Calculated properties

Q: What does scalar-relativistic r²SCAN give for the isolated neutral Nb–Pd diatomic system (lowest electronic state found)?
A: The energy of the next electron configuration found above the lowest (0.3 Å apart) is 0.62 eV, the energy of the next electron configuration found above the lowest (0.4 Å apart) is 0.12 eV, the energy of the next electron configuration found above the lowest (0.45 Å apart) is 0.33 eV, the energy of the next electron configuration found above the lowest (0.6 Å apart) is 0.37 eV, the energy of the next electron configuration found above the lowest (0.7 Å apart) is 0.39 eV and the energy of the next electron configuration found above the lowest (0.8 Å apart) is 0.56 eV.

Task: estimate the scalar-relativistic r²SCAN result for the isolated neutral Zr–Tl diatomic system (lowest electronic state found).
Answer: energy of the next electron configuration found above the lowest (0.9 Å apart) 0.15 eV, energy of the next electron configuration found above the lowest (1 Å apart) 0.41 eV, energy of the next electron configuration found above the lowest (1.1 Å apart) 0.31 eV, energy of the next electron configuration found above the lowest (1.2 Å apart) 0.09 eV, energy of the next electron configuration found above the lowest (1.3 Å apart) 0.12 eV and energy of the next electron configuration found above the lowest (1.4 Å apart) 0.22 eV

Q: What does scalar-relativistic r²SCAN give for the isolated neutral Rh–Xe diatomic system (lowest electronic state found)?
A: The energy of the next electron configuration found above the lowest (1.3 Å apart) is 0.09 eV, the energy of the next electron configuration found above the lowest (1.4 Å apart) is 0.89 eV, the energy of the next electron configuration found above the lowest (1.6 Å apart) is 0.72 eV, the energy of the next electron configuration found above the lowest (2 Å apart) is 0.34 eV, the energy of the next electron configuration found above the lowest (2.2 Å apart) is 0.41 eV and the energy of the next electron configuration found above the lowest (2.4 Å apart) is 0.35 eV.

Q: What does scalar-relativistic r²SCAN give for an isolated pair of neutral Ca and Sr atoms (lowest electronic state found)?
A: The energy of the next electron configuration found above the lowest (4 Å apart) is 0.47 eV.

Task: estimate the scalar-relativistic r²SCAN result for the isolated neutral Ne–Tc diatomic system (lowest electronic state found).
Answer: energy of the next electron configuration found above the lowest (1.5 Å apart) 0.45 eV, energy of the next electron configuration found above the lowest (1.6 Å apart) 0.18 eV, energy of the next electron configuration found above the lowest (1.8 Å apart) 0.20 eV, energy of the next electron configuration found above the lowest (2 Å apart) 0.19 eV, energy of the next electron configuration found above the lowest (2.2 Å apart) 0.18 eV and energy of the next electron configuration found above the lowest (2.4 Å apart) 0.17 eV

Q: What does scalar-relativistic r²SCAN give for the isolated neutral Na–Hf diatomic system (lowest electronic state found)?
A: The energy of the next electron configuration found above the lowest (1.3 Å apart) is 0.22 eV, the energy of the next electron configuration found above the lowest (1.4 Å apart) is 0.25 eV, the energy of the next electron configuration found above the lowest (1.5 Å apart) is 0.59 eV, the energy of the next electron configuration found above the lowest (1.6 Å apart) is 0.81 eV, the energy of the next electron configuration found above the lowest (1.8 Å apart) is 0.64 eV and the energy of the next electron configuration found above the lowest (2 Å apart) is 0.50 eV.

Task: estimate the scalar-relativistic r²SCAN result for the isolated neutral Ca–Bi diatomic system (lowest electronic state found).
Answer: energy of the next electron configuration found above the lowest (0.9 Å apart) 0.22 eV, energy of the next electron configuration found above the lowest (1 Å apart) 0.75 eV, energy of the next electron configuration found above the lowest (1.3 Å apart) 0.27 eV, energy of the next electron configuration found above the lowest (1.4 Å apart) 0.48 eV, energy of the next electron configuration found above the lowest (2.2 Å apart) 0.36 eV and energy of the next electron configuration found above the lowest (2.4 Å apart) 0.19 eV

Q: What does scalar-relativistic r²SCAN give for the isolated neutral Kr–Rb diatomic system (lowest electronic state found)?
A: The energy of the next electron configuration found above the lowest (0.35 Å apart) is 0.97 eV, the energy of the next electron configuration found above the lowest (0.45 Å apart) is 0.80 eV, the energy of the next electron configuration found above the lowest (0.5 Å apart) is 0.45 eV, the energy of the next electron configuration found above the lowest (0.9 Å apart) is 0.33 eV, the energy of the next electron configuration found above the lowest (1 Å apart) is 0.56 eV and the energy of the next electron configuration found above the lowest (1.2 Å apart) is 0.45 eV.

Q: What does scalar-relativistic r²SCAN give for the isolated neutral Pd–Pb diatomic system (lowest electronic state found)?
A: The energy of the next electron configuration found above the lowest (1.4 Å apart) is 0.16 eV, the energy of the next electron configuration found above the lowest (1.5 Å apart) is 0.37 eV, the energy of the next electron configuration found above the lowest (1.6 Å apart) is 0.04 eV, the energy of the next electron configuration found above the lowest (1.8 Å apart) is 0.45 eV, the energy of the next electron configuration found above the lowest (2 Å apart) is 0.60 eV and the energy of the next electron configuration found above the lowest (2.2 Å apart) is 0.56 eV.

Q: What does scalar-relativistic r²SCAN give for the isolated neutral Ti–Sb diatomic system (lowest electronic state found)?
A: The energy of the next electron configuration found above the lowest (1.4 Å apart) is 0.57 eV, the energy of the next electron configuration found above the lowest (1.5 Å apart) is 0.25 eV, the energy of the next electron configuration found above the lowest (1.8 Å apart) is 0.25 eV, the energy of the next electron configuration found above the lowest (2 Å apart) is 0.13 eV, the energy of the next electron configuration found above the lowest (2.2 Å apart) is 0.04 eV and the energy of the next electron configuration found above the lowest (2.4 Å apart) is 0.18 eV.

Q: What does scalar-relativistic r²SCAN give for the isolated neutral La–Ir diatomic system (lowest electronic state found)?
A: The energy of the next electron configuration found above the lowest (1.3 Å apart) is 0.94 eV, the energy of the next electron configuration found above the lowest (1.4 Å apart) is 0.88 eV, the energy of the next electron configuration found above the lowest (1.5 Å apart) is 0.90 eV and the energy of the next electron configuration found above the lowest (1.6 Å apart) is 0.93 eV.

Q: What does scalar-relativistic r²SCAN give for the isolated neutral Co–Ba diatomic system (lowest electronic state found)?
A: The energy of the next electron configuration found above the lowest (0.3 Å apart) is 0.56 eV, the energy of the next electron configuration found above the lowest (0.45 Å apart) is 0.84 eV, the energy of the next electron configuration found above the lowest (0.5 Å apart) is 0.34 eV, the energy of the next electron configuration found above the lowest (0.6 Å apart) is 0.50 eV, the energy of the next electron configuration found above the lowest (0.7 Å apart) is 0.25 eV and the energy of the next electron configuration found above the lowest (0.8 Å apart) is 0.78 eV.

Q: What does scalar-relativistic r²SCAN give for the isolated neutral Fe–Cd diatomic system (lowest electronic state found)?
A: The energy of the next electron configuration found above the lowest (0.3 Å apart) is 0.13 eV, the energy of the next electron configuration found above the lowest (0.45 Å apart) is 0.55 eV, the energy of the next electron configuration found above the lowest (0.5 Å apart) is 0.32 eV, the energy of the next electron configuration found above the lowest (0.6 Å apart) is 0.07 eV, the energy of the next electron configuration found above the lowest (0.7 Å apart) is 0.29 eV and the energy of the next electron configuration found above the lowest (0.8 Å apart) is 0.35 eV.

Task: estimate the scalar-relativistic r²SCAN result for the isolated neutral Br–Ba diatomic system (lowest electronic state found).
Answer: energy of the next electron configuration found above the lowest (1 Å apart) 0.42 eV, energy of the next electron configuration found above the lowest (1.1 Å apart) 0.03 eV, energy of the next electron configuration found above the lowest (1.2 Å apart) 0.69 eV, energy of the next electron configuration found above the lowest (1.4 Å apart) 0.13 eV, energy of the next electron configuration found above the lowest (1.5 Å apart) 0.20 eV and energy of the next electron configuration found above the lowest (1.6 Å apart) 0.39 eV

Q: What does scalar-relativistic r²SCAN give for the isolated neutral Ni–Rh diatomic system (lowest electronic state found)?
A: The energy of the next electron configuration found above the lowest (1 Å apart) is 0.20 eV, the energy of the next electron configuration found above the lowest (1.1 Å apart) is 0.08 eV, the energy of the next electron configuration found above the lowest (1.2 Å apart) is 0.01 eV, the energy of the next electron configuration found above the lowest (1.3 Å apart) is 0.10 eV, the energy of the next electron configuration found above the lowest (1.4 Å apart) is 0.06 eV and the energy of the next electron configuration found above the lowest (1.5 Å apart) is 0.15 eV.

Task: estimate the scalar-relativistic r²SCAN result for an isolated pair of neutral B and Cl atoms (lowest electronic state found).
Answer: energy of the next electron configuration found above the lowest (0.07 Å apart) 0.26 eV, energy of the next electron configuration found above the lowest (0.1 Å apart) 0.54 eV, energy of the next electron configuration found above the lowest (0.125 Å apart) 0.66 eV, energy of the next electron configuration found above the lowest (0.15 Å apart) 0.62 eV, energy of the next electron configuration found above the lowest (0.2 Å apart) 0.19 eV and energy of the next electron configuration found above the lowest (0.8 Å apart) 0.66 eV

Q: What does scalar-relativistic r²SCAN give for the isolated neutral He–Ba diatomic system (lowest electronic state found)?
A: The energy of the next electron configuration found above the lowest (2.4 Å apart) is 0.28 eV, the energy of the next electron configuration found above the lowest (2.6 Å apart) is 0.30 eV, the energy of the next electron configuration found above the lowest (2.8 Å apart) is 0.33 eV, the energy of the next electron configuration found above the lowest (3 Å apart) is 0.35 eV, the energy of the next electron configuration found above the lowest (3.25 Å apart) is 0.39 eV and the energy of the next electron configuration found above the lowest (3.5 Å apart) is 0.42 eV.

Q: What does scalar-relativistic r²SCAN give for the isolated neutral K–Kr diatomic system (lowest electronic state found)?
A: The energy of the next electron configuration found above the lowest (1.3 Å apart) is 0.56 eV.

Task: estimate the scalar-relativistic r²SCAN result for an isolated pair of neutral Ne and Ir atoms (lowest electronic state found).
Answer: energy of the next electron configuration found above the lowest (0.3 Å apart) 0.60 eV, energy of the next electron configuration found above the lowest (0.35 Å apart) 0.47 eV, energy of the next electron configuration found above the lowest (0.4 Å apart) 0.23 eV, energy of the next electron configuration found above the lowest (0.45 Å apart) 0.25 eV, energy of the next electron configuration found above the lowest (0.6 Å apart) 0.40 eV and energy of the next electron configuration found above the lowest (0.7 Å apart) 0.44 eV

Task: estimate the scalar-relativistic r²SCAN result for the isolated neutral Co–Ir diatomic system (lowest electronic state found).
Answer: energy of the next electron configuration found above the lowest (1.6 Å apart) 0.39 eV and energy of the next electron configuration found above the lowest (1.8 Å apart) 0.51 eV

Q: What does scalar-relativistic r²SCAN give for an isolated pair of neutral Kr and Ta atoms (lowest electronic state found)?
A: The energy of the next electron configuration found above the lowest (0.4 Å apart) is 0.30 eV, the energy of the next electron configuration found above the lowest (0.45 Å apart) is 0.96 eV, the energy of the next electron configuration found above the lowest (0.5 Å apart) is 0.03 eV, the energy of the next electron configuration found above the lowest (0.6 Å apart) is 0.57 eV, the energy of the next electron configuration found above the lowest (0.7 Å apart) is 0.56 eV and the energy of the next electron configuration found above the lowest (0.8 Å apart) is 0.71 eV.

Q: What does scalar-relativistic r²SCAN give for the isolated neutral Ag–Ba diatomic system (lowest electronic state found)?
A: The energy of the next electron configuration found above the lowest (1.5 Å apart) is 0.52 eV, the energy of the next electron configuration found above the lowest (1.6 Å apart) is 0.40 eV, the energy of the next electron configuration found above the lowest (1.8 Å apart) is 0.16 eV, the energy of the next electron configuration found above the lowest (2 Å apart) is 0.06 eV, the energy of the next electron configuration found above the lowest (2.2 Å apart) is 0.26 eV and the energy of the next electron configuration found above the lowest (2.4 Å apart) is 0.42 eV.

Task: estimate the scalar-relativistic r²SCAN result for an isolated pair of neutral Cs and Ir atoms (lowest electronic state found).
Answer: energy of the next electron configuration found above the lowest (1 Å apart) 0.85 eV, energy of the next electron configuration found above the lowest (2 Å apart) 0.60 eV, energy of the next electron configuration found above the lowest (2.2 Å apart) 0.23 eV and energy of the next electron configuration found above the lowest (2.4 Å apart) 0.72 eV

Task: estimate the scalar-relativistic r²SCAN result for the isolated neutral F–Ca diatomic system (lowest electronic state found).
Answer: energy of the next electron configuration found above the lowest (0.125 Å apart) 0.53 eV, energy of the next electron configuration found above the lowest (0.15 Å apart) 0.90 eV, energy of the next electron configuration found above the lowest (0.2 Å apart) 0.88 eV, energy of the next electron configuration found above the lowest (0.25 Å apart) 0.90 eV, energy of the next electron configuration found above the lowest (0.4 Å apart) 0.45 eV and energy of the next electron configuration found above the lowest (0.6 Å apart) 0.28 eV

Task: estimate the scalar-relativistic r²SCAN result for the isolated neutral F–Y diatomic system (lowest electronic state found).
Answer: energy of the next electron configuration found above the lowest (0.25 Å apart) 0.80 eV, energy of the next electron configuration found above the lowest (0.3 Å apart) 0.18 eV, energy of the next electron configuration found above the lowest (0.35 Å apart) 0.90 eV, energy of the next electron configuration found above the lowest (0.4 Å apart) 0.90 eV, energy of the next electron configuration found above the lowest (0.45 Å apart) 0.89 eV and energy of the next electron configuration found above the lowest (0.5 Å apart) 0.88 eV

Task: estimate the scalar-relativistic r²SCAN result for the isolated neutral Cd–Re diatomic system (lowest electronic state found).
Answer: energy of the next electron configuration found above the lowest (0.9 Å apart) 0.51 eV, energy of the next electron configuration found above the lowest (1 Å apart) 0.84 eV, energy of the next electron configuration found above the lowest (1.3 Å apart) 0.81 eV, energy of the next electron configuration found above the lowest (1.4 Å apart) 0.17 eV, energy of the next electron configuration found above the lowest (1.5 Å apart) 0.03 eV and energy of the next electron configuration found above the lowest (1.6 Å apart) 0.13 eV

Task: estimate the scalar-relativistic r²SCAN result for the isolated neutral Ta–Bi diatomic system (lowest electronic state found).
Answer: energy of the next electron configuration found above the lowest (1.5 Å apart) 0.72 eV, energy of the next electron configuration found above the lowest (1.6 Å apart) 0.30 eV, energy of the next electron configuration found above the lowest (1.8 Å apart) 0.24 eV, energy of the next electron configuration found above the lowest (2 Å apart) 0.11 eV and energy of the next electron configuration found above the lowest (2.2 Å apart) 0.10 eV

Q: What does scalar-relativistic r²SCAN give for an isolated pair of neutral Cr and Te atoms (lowest electronic state found)?
A: The energy of the next electron configuration found above the lowest (1.2 Å apart) is 0.32 eV, the energy of the next electron configuration found above the lowest (1.3 Å apart) is 0.53 eV, the energy of the next electron configuration found above the lowest (1.4 Å apart) is 0.50 eV, the energy of the next electron configuration found above the lowest (1.5 Å apart) is 0.10 eV, the energy of the next electron configuration found above the lowest (1.6 Å apart) is 0.38 eV and the energy of the next electron configuration found above the lowest (1.8 Å apart) is 0.73 eV.

Q: What does scalar-relativistic r²SCAN give for an isolated pair of neutral Ar and Tl atoms (lowest electronic state found)?
A: The energy of the next electron configuration found above the lowest (0.3 Å apart) is 0.04 eV, the energy of the next electron configuration found above the lowest (0.35 Å apart) is 0.58 eV, the energy of the next electron configuration found above the lowest (0.4 Å apart) is 0.08 eV, the energy of the next electron configuration found above the lowest (0.45 Å apart) is 0.32 eV, the energy of the next electron configuration found above the lowest (0.5 Å apart) is 0.52 eV and the energy of the next electron configuration found above the lowest (0.6 Å apart) is 0.32 eV.

Q: What does scalar-relativistic r²SCAN give for the isolated neutral Mo–Pd diatomic system (lowest electronic state found)?
A: The energy of the next electron configuration found above the lowest (0.3 Å apart) is 0.77 eV, the energy of the next electron configuration found above the lowest (0.35 Å apart) is 0.16 eV, the energy of the next electron configuration found above the lowest (0.4 Å apart) is 0.36 eV, the energy of the next electron configuration found above the lowest (0.45 Å apart) is 0.05 eV, the energy of the next electron configuration found above the lowest (0.5 Å apart) is 0.20 eV and the energy of the next electron configuration found above the lowest (0.6 Å apart) is 0.06 eV.

Task: estimate the scalar-relativistic r²SCAN result for the isolated neutral Na–Au diatomic system (lowest electronic state found).
Answer: energy of the next electron configuration found above the lowest (0.25 Å apart) 0.36 eV, energy of the next electron configuration found above the lowest (0.3 Å apart) 0.40 eV, energy of the next electron configuration found above the lowest (0.4 Å apart) 0.65 eV, energy of the next electron configuration found above the lowest (0.45 Å apart) 0.62 eV, energy of the next electron configuration found above the lowest (0.8 Å apart) 0.99 eV and energy of the next electron configuration found above the lowest (0.9 Å apart) 0.56 eV

Q: What does scalar-relativistic r²SCAN give for the isolated neutral Mo–Tl diatomic system (lowest electronic state found)?
A: The energy of the next electron configuration found above the lowest (1.8 Å apart) is 0.40 eV, the energy of the next electron configuration found above the lowest (2 Å apart) is 0.28 eV, the energy of the next electron configuration found above the lowest (2.2 Å apart) is 0.69 eV, the energy of the next electron configuration found above the lowest (2.4 Å apart) is 0.25 eV and the energy of the next electron configuration found above the lowest (2.6 Å apart) is 0.06 eV.